PBEsol run on CoPtF₆ [R3̄, no. 148], -1.6% (101̄0) biaxial strain finished: net magnetic moment μ = 0.38 μ_B/atom
MVS run on L10 PtMn, uniaxial strain ε = +0.8% along [001] finished: net magnetic moment μ = 0.00 μ_B/atom
PBEsol run on Ni₈Sn [I4/mmm, no. 139] finished: net magnetic moment μ = 0.26 μ_B/atom
LDA run on KCoO₂ [P4/nmm, no. 129], -1% (001) biaxial strain (remark: not the ground state) finished: net magnetic moment μ = 1.00 μ_B/atom
HISS run on D03 triiron silicide finished: net magnetic moment μ = 2.11 μ_B/atom [expt.: saturation moment per atom = 1.2 μB (DO3, extrapolated to 0 K)]
r2SCAN+rVV10 run on ZrWCoSi2 [F222] finished: net magnetic moment μ = 0.43 μ_B/atom
HSE06 run on KRhF₆ [R3̄, no. 148] finished: net magnetic moment μ = 0.25 μ_B/atom
r2SCAN+rVV10 run on FePd₂Cu [P4/mmm, no. 123], ε = +1.5% along [001], all other strain components zero finished: net magnetic moment μ = 0.94 μ_B/atom
mBEEF run on MnSeTe [P3m1, no. 156] finished: net magnetic moment μ = 1.02 μ_B/atom
HISS run on CaFe2Al3 [P4/mmm] finished: net magnetic moment μ = 0.89 μ_B/atom
r2SCAN run on TiNbO₄ [I4̄m2, no. 119], uniaxial strain ε = +1% along [001] finished: net magnetic moment μ = 0.11 μ_B/atom
r2SCAN run on Cr₂CSn [P6₃/mmc, no. 194] (remark: doubtful: the run may have ended in a false, metastable or unconverged electronic or spin state) finished: net magnetic moment μ = 0.71 μ_B/atom
r2SCAN+SOC run on CoCu₂Pd₂ [P3m1, no. 156], under 16 GPa pressure finished: net magnetic moment μ = 0.47 μ_B/atom
WC run on MnGe₄SSe₄ [R3m, no. 160] (remark: not the ground state) finished: net magnetic moment μ = 0.50 μ_B/atom
HISS run on FeMn4 [I4/m], on the lattice of FeNi4 (remark: doubtful: it relaxed to a cell whose proportions differ from the given one's by over 8%) finished: net magnetic moment μ = 3.62 μ_B/atom
BLYP run on Ta6Mn4CoPd [I4/mmm] finished: net magnetic moment μ = 0.13 μ_B/atom
rMS-RPBEl run on Co2PtNi [I4/mmm], -3% biaxial strain in the (100) plane finished: net magnetic moment μ = 1.22 μ_B/atom
LDA run on MnHfF₆ [R3̄, no. 148] finished: net magnetic moment μ = 0.62 μ_B/atom
PBEsol+SOC run on AlB2-type manganese diboride [P6/mmm, no. 191], [0001], [112̄0] shear strain component = +2.25% finished: net magnetic moment μ = 0.00 μ_B/atom [expt.: unstrained MnB2 (P6/mmm): saturation moment per atom = 0.19 μB (per Mn atom, corrected for Mn3B4 impurity)]
HSE06 run on BaMn2Pb2 [Fmmm] finished: net magnetic moment μ = 1.76 μ_B/atom
TM run on cubic LaFeO3 [Pm-3m] finished: net magnetic moment μ = 0.54 μ_B/atom [expt.: LaFeO3 (orthorhombic perovskite, Pnma): saturation moment per atom = 0.0088 μB (single crystal, in a saturating field, weak ferromagnetic moment of canted antiferromagnet)]
HSE06 run on Rb₂V₂Br₅Cl [Amm2, no. 38] (remark: not the ground state) finished: net magnetic moment μ = 0.60 μ_B/atom
r2SCAN+rVV10 run on MoN₂F₄ [P1̄, no. 2], under 4 GPa pressure finished: net magnetic moment μ = 0.29 μ_B/atom
optB86b-vdW+SOC run on Mn₂PtGe [P4/mmm, no. 123], ε = -3.6% along [100], all other strain components zero finished: net magnetic moment μ = 1.43 μ_B/atom
PBEsol run on Mg₃Ti₄Al [P4/mmm, no. 123], constrained to the Mg₃Sc₄Al lattice (remark: doubtful) finished: net magnetic moment μ = 0.11 μ_B/atom
r2SCAN run on CrPb₃SeTe₃ [R3m, no. 160] finished: net magnetic moment μ = 0.50 μ_B/atom
mTASK run on CaRuO₄ [I4₁/a, no. 88], +1% (001) biaxial strain finished: net magnetic moment μ = 0.00 μ_B/atom
WC run on VZrCrRu [P4mm, no. 99] finished: net magnetic moment μ = 0.11 μ_B/atom
r2SCAN run on CaZrCo₂ [P4/mmm, no. 123], constrained to the CaZrIr₂ lattice finished: net magnetic moment μ = 0.30 μ_B/atom
HSE06 run on NiCoS₂ [P4̄m2, no. 115] finished: net magnetic moment μ = 0.25 μ_B/atom
TM run on Fe₃GaSi₂ [P6/mmm, no. 191], -0.8% (0001) biaxial strain finished: net magnetic moment μ = 0.00 μ_B/atom
PBEsol run on Ni2Co3 [R-3m] finished: net magnetic moment μ = 1.23 μ_B/atom [expt.: Co0.6Ni0.4 (alloy, Fm-3m): saturation moment per atom = 1.33 μB]